Ge(111), with one H on each top Ge atom, etch step (*Ge)GeH2Cl + HF(g) + H2O(g) → *GeH + GeH2ClF(g) + H2O(g) (HF breaking the last Ge-Ge back bond, with H2O as the proton's relay), 1.25 nm² cell | HSE06-D3(BJ)//r2SCAN+rVV10 (remark: not checked against measurements) | energy change on co-adsorbing the two unreacted molecules (negative means bound) -0.76 eV | net energy change from isolated reactants to isolated products 0.35 eV | energy of the adsorbed products relative to the separated reactants -0.26 eV | ΔE for desorbing both volatile reaction products 0.61 eV
SiF₃CH₃* → CH₃* + SiF₃* on Si/Ti-terminated Ti₅Si₃(0001) | r2SCAN+rVV10//rev-vdW-DF2 (remark: the same calculation in rev-vdW-DF2 missed its lab check; run without spin, with rev-vdW-DF2's change with spin added; the program warned about an electronic state) | activation energy from the adsorbed reactant 1.02 eV | apparent activation energy relative to the gas-phase reactant -0.50 eV
monoclinic HfO2 (space group P21/c), C on O's site next to Si on Hf's site, on the O site with 4 Hf neighbours at a mean 2.20 Å, net spin 0 μB at charge 0 and 1 μB at charge -1 | HSE06 (remark: it has rearranged away from the named sites; one charge is never the lowest (negative U); a lower electronic state was found; from an extrapolated curve; such values missed their lab check) | structural relaxation energy of the q = -1 state from the atomic positions of the q = 0 state 2.84 eV
ligand swap between SiH₂I₂ and Si(CH₃)₃(N(CH₃)₂) in the gas phase, forming SiHI₂N(CH₃)₂ + SiH(CH₃)₃ | r2SCAN-D4//ωB97X-D3(BJ) (remark: not checked against measurements) | H(TS) − H(separated reactants) at 298 K on the singlet (S = 0) surface 86.3 kJ/mol
gaseous NbO2, name: niobium dioxide | G0W0@ωB97X-D3(BJ)//ωB97X-D3(BJ) (remark: not checked against measurements) | negative of the energy of occupied level 7 relative to vacuum, counted from the highest, degenerate levels grouped 13.4 eV | negative of the energy of occupied level 8 relative to vacuum, counted from the highest, degenerate levels grouped 27.0 eV
bare Al(111), reaction GaMe3 → GaMe2* + Me* (dissociative adsorption), 1.10 nm² cell | rev-vdW-DF2//r2SCAN+rVV10 (remark: r2SCAN+rVV10 missed its lab check on barriers) | surface reaction barrier from the adsorbed reactant, E_act 0.05 eV | apparent barrier referenced to separated reactants -0.51 eV | reverse barrier height Eb,rev 0.18 eV | Ea,overall (largest energy increase from any state to a later one) 0.05 eV
α-cristobalite SiO2(101) with 4.9 single silanols per nm², etch step (*NH)2(*O)SiF + HF(g) + NH3(g) → (*NH)(*O)SiF2···*NH2 + NH3(g) (HF adding across the Si-N back bond, with NH3 as the proton's relay; NH in place of two of the site's O neighbours), 1.63 nm² cell | rev-vdW-DF2//r2SCAN+rVV10 (remark: not checked against measurements) | energy of reaction between the separated reactants and the separated products -0.41 eV | reaction energy before product desorption, relative to the separated reactants -0.97 eV | energy change on desorption of the gaseous product 0.56 eV
GeO₂/Ge(001), Ge atom (bonded to 3 O at 1.86 to 1.92 Å; 0.0 Å from the defect's centre; 3.4 Å into the amorphous GeO2 from the interface) at a Ge dangling bond (backed by three O) (charge -1; 3.4 Å into the amorphous GeO2 from the interface) in a stack | PBEsol ΔSCF on HSE06 geometries (remark: atoms' shifts narrowly missed their lab check; one small model of the interface; includes this model's interface dipole) | Ge 2p binding energy minus its mean over interior atoms of the germanium without the defect -0.44 eV | initial-state term of the Ge 2p XPS chemical shift, measured from the mean peak position within the Ge layer of the defect-free model -2.11 eV | Ge 2p XPS shift, screening part (ref. average peak position inside defect-free germanium) 1.67 eV
monoclinic zirconium oxide, Hᵢ-Ta_Zr associate, charge -1, spin 1/2, about C1 symmetry, nucleus: Zr with 7 O at 2.07 to 2.26 Å, 3.53 Å from the atom with the most spin | r2SCAN on HSE06 geometries | Voronoi atomic spin population ρ 0.014 electrons
amorphous indium zinc oxide with an atomic In:Zn ratio of 1:1, O atom (bonded to 3 In and 2 Zn; 2.92 Å from the defect) at interstitial H (charge -1; as a hydroxyl; nearest metals Zn at 2.3 Å, Zn at 2.5 Å, In at 2.8 Å, Zn at 3.3 Å and In at 3.3 Å) | LAK on r2SCAN geometries (remark: such values missed their lab check; a learned potential made the glass; it may ionize in a larger cell; metals trap two of the electrons, and in HSE06 such forms are almost never as stable as charge +1) | ¹⁷O QCC (C_Q) 0.88 MHz
tetragonal rutile stannic oxide, Beᵢ center, in the lowest form on its migration path | HSE06 (remark: not checked against measurements) | V_rel (q = +2, EF = VBM) 3.3 Å3 | relaxation volume for q = +2, EF at the CBM 20.9 Å3
Nb diffusion along the coincidence interface of Cu(111) with β-Si₃N₄(0001), matched at 9:1 surface cells, rotated by 0°, Si3N4 strained by -0.3% and -0.3% | r²SCAN (remark: this method missed its lab check; an idealized interface) | Em of the substitutional Nb–Cu vacancy pair along [1̄01] 1.57 eV | Em of the substitutional Nb–Cu vacancy pair along [12̄1] 1.57 eV
gas-phase ligand exchange Mo(CH2CHCH2)Cp(CO)2 + SiH3N(CH3)2 → Mo(N(CH3)2)Cp(CO)2 + SiH3CH2CHCH2 | transition-state theory with Eckart tunneling on r2SCAN-D4//ωB97X-D3(BJ) (remark: not checked against measurements; a lower saddle may exist) | log10 of the high-pressure-limit rate constant (cm³ molecule⁻¹ s⁻¹) at 100 °C -44.0 | log10 of the high-pressure-limit rate constant (cm³ molecule⁻¹ s⁻¹) at 200 °C -38.3 | log10 of the high-pressure-limit rate constant (cm³ molecule⁻¹ s⁻¹) at 300 °C -34.5 | log10 of the high-pressure-limit rate constant (cm³ molecule⁻¹ s⁻¹) at 400 °C -31.8
amorphous In-Ga-Zn oxide (In:Ga:Zn = 3:2:1), In atom (bonded to 5 O; 2.69 Å from the defect) at interstitial H (charge -1; as a hydroxyl; nearest metals Ga at 2.6 Å, In at 2.7 Å, In at 2.8 Å, In at 3.0 Å and In at 3.4 Å) | LAK on r2SCAN geometries (remark: such values missed their lab check, which had only other elements; a learned potential made the glass; it may ionize in a larger cell; metals trap two of the electrons, and in HSE06 such forms are almost never as stable as charge +1) | ¹¹⁵In NQCC (C_Q) -313 MHz
N-on-O substitutional defect near the amorphous SiO₂/amorphous InGaZnO₄ heterointerface, 2.5 Å into the amorphous InGaZnO4 from interface 1, at a site bonded to 1 Ga + 1 In + 1 Zn | HISS (remark: one site in one model; a metastable level in HSE06; a nearby site is lower; a lower state of another sort isn't counted; includes a wider rearrangement of the stack; not converged with the cell's size; the same calculation in HSE06 missed its lab check) | ε(+3/+2) − E_VBM, a-InGaZnO₄ 1.59 eV
TiTaN₂ (space group I4₁/amd), O at a vacancy trap on the Ta sublattice, O next to 1 Ti and 2 Ta and 3 N, one Ti atom moved from its own site to a site of Ta, including the vacancy's formation, O taken from O2 gas, removed Ta referred to the pure element | r2SCAN+rVV10 on rescaled r2SCAN geometries (remark: not checked against measurements; the real crystal is probably full of vacancies, unlike this ideal one) | energy of solution ΔE_sol (ZPE not included) -0.76 eV | impurity solution energy after r2SCAN zero-point correction -0.69 eV
β-carborundum, Ir_Si center, charge +1 | PBEsol (partly with r2SCAN force constants) + T-matrix (remark: not checked against measurements; the defect's scattering is probably a little low; a charged defect's resonance can depend on the cell's size; from a small supercell, whose images affect the defect strongly) | lowest resonance frequency in phonon scattering from the phase shifts, including broad resonances 3.3 THz
gaseous SbCl2(NiPr2), name: dichloro(diisopropylamido)antimony | r2SCAN-D4//ωB97X-D3(BJ) (remark: not checked against measurements) | vertical IP 7.99 eV | EA_ad 1.43 eV | anion vertical electron detachment energy (VEDE) 2.95 eV
clean W(110) surface, C atom (in CH2; bonded to 2 H, and to 3 W of the surface) of the adsorbed product of the step Me* → CH2* + H* (earlier: Me is adsorbed alone), coverage 0.88 per nm² | r2SCAN on r2SCAN+rVV10 geometries (remark: the product may have lower forms) | Q_Bader of C (ground state) -0.97 e | Bader charge of C with the core hole (hole charge included) -1.41 e | increase in the adsorbate's Bader electron population with the core hole (an overestimate of the charge transfer) 0.81
F_O in amorphous In-Ga-Zn-O (In:Ga:Zn = 1:3:6), Fermi level at the conduction band minimum, against ½F2 and ½O2 | HSE06 (relaxed in HSE06) (remark: a learned potential made the glass; not checked against measurements) | site-to-site standard deviation of the formation energy in charge state +1 0.29 eV
a Si dangling bond (backed by three N) with added H near the interface of Si3N4 on the polar faces of GaN, 1.0 Å into the amorphous Si3N4 from interface 2, the N face, (000-1), of GaN against Si3N4 | HSE06 (remark: one site in one model; a lower structure may be missing; a form with H as a separate proton is probably lower; not checked against measurements) | binding energy with respect to atomic H (positive = exothermic binding), q = 0 → 0 3.95 eV | energy cost of removing the bound H as a free atom with the Fermi energy at the valence band edge Ev of GaN 0.89 eV | binding energy with respect to free atomic hydrogen for a mid-gap Fermi level in GaN (positive means favourable) 2.49 eV
grain boundary diffusion of F along the Σ5 (210)[001] symmetric tilt grain boundary in fcc Rh | RPBE (remark: the same calculation in r2SCAN missed its lab check) | segregation energy relative to the most stable site in bulk Rh (negative = favourable) -1.23 eV
NiAl (nickel monoaluminide) (space group Pm3̄m), in tension along [210], other stresses relaxed | r²SCAN (remark: past the first instability in r2SCAN) | ΔV/V0 at 45% tensile strain 15.7 %
ordered Mg₀.₅Zn₀.₅Se (space group P4̄m2), As_Se center, an ordered alloy | r2SCAN+rVV10 with HSE06 band edges (remark: such peaks were too low in GaN; this method missed its lab check on levels) | emission maximum assuming radiative electron capture by a center of charge 0 1.24 eV
clean β-Si₃N₄(0001) surface, C atom (bonded to 3 H and Si; one of 3 alike) of intact adsorbed SiMe4, coverage 0.67 per nm² | r2SCAN+rVV10 (remark: the surface is metastable, as it has a lower form; at best metastable, as a reacted form is lower) | C–H bond length 1.09 Å | C–Si bond length 1.86 Å | height h above the top non-H atom of the adsorbate-free slab 3.4 Å
amorphous indium gallium oxide with an atomic In:Ga ratio of 2:1, O atom (bonded to 4 In; 2.91 Å from the defect) at interstitial H (charge -1; as H on metal; nearest metals In at 1.8 Å, In at 2.3 Å, Ga at 2.5 Å, In at 3.2 Å and Ga at 3.5 Å) | r²SCAN (remark: not checked against measurements; a learned potential made the glass; usually not the lowest form at this charge; without the cell's charged background, about 0.2 eV higher per unit of positive charge; with the core hole its sign may differ) | ΔEB(O 1s, initial state) with respect to the pristine-film O average -0.18 eV | O 1s BE shift (initial state only, same atom, defective minus pristine) -0.26 eV
short-circuited Mo(110)/wurtzite Al₀.₆₇Sc₀.₃₃N(0001)/Mo(110) capacitor, 8 cation planes thick, ordered alloy with zigzag chains of the rarer cation, bcc Mo strained to fit the film, single domain, with Mg in place of all the outermost cations at its top interface, polarized toward the top interface, planes counted from the interface that the polarization points away from | r2SCAN+rVV10 (remark: not checked against measurements; an interface reacted) | DOS(EF) of cation plane 7 0.019 per eV per cation | DOS(EF) of cation plane 8 0.024 per eV per cation
Si0.5Ge0.5(100), with OH on each dimer's Si and H on its Ge, on alternate sides of the row, F atom (bonded to B; one of 3 alike) of intact adsorbed BF3, coverage 0.82 per nm² | HSE06 ΔSCF on r2SCAN+rVV10 geometries (remark: its lab check passed, but had no case like this; one random arrangement of the alloy) | BE(F 1s) relative to E_vac of the surface prior to adsorption (single-line experimental calibration) 690.64 eV
gallium in place of an tantalum atom in amorphous Cu₅₀Ta₅₀, mean over sites | r²SCAN (remark: a learned potential made the glass) | net Bader charge of Ga -0.35 e | VB(Ga) 15.6 Å3 | m_Ga 0 μB | first-neighbour distance of the Ga atom 2.49 Å
bare Ta(110) surface, ordered monolayer of the thiol C6H6S (R-SH → RS* + ½ H2, R = phenyl) | r2SCAN+rVV10 on rev-vdW-DF2 geometries (remark: not checked against measurements; a small difference, which magnifies errors; at one density or more, a ring has leant over, and binds through its carbons; at one density or more, a packing with broken molecules is lower, so the layer may not last) | differential reaction energy per molecule from 3.72 to 4.35 molecules/nm² (negative = favorable) -0.6 eV
HfSiO4 (space group I41/amd), Ti on Hf's site next to a vacancy of Si, charge -1, spin 1/2, about C2v symmetry, nucleus: Hf with 8 O at 2.12 to 2.18 Å, 2.14 Å from the atom with the most spin | PBEsol on HSE06 geometries (remark: the isotropic part lacks core polarization) | isotropic hyperfine coupling constant of ¹⁷⁷Hf -9.00 MHz | axial part (A∥ − A_iso)/2 of the ¹⁷⁷Hf hyperfine tensor 0.48 MHz
thermal ALD of Pt on Pt(111) from Pt(CH2CHCH2)2, then O2, doses: 10 Pa for 2 s then 100 Pa for 10 s, with 5 s purges | a mean-field microkinetic model on optB88-vdW//rev-vdW-DF2 (worse than guessing on published processes) (remark: this model missed its lab check; the precursor already loosens a ligand as it lands; the model has no sink for the precursor's carbon, so any that stays limits growth; near this end, growth that counts as self-limited may still rise with the dose) | lower limit of the ALD temperature window (scanned from 50 to 400 °C) 300 °C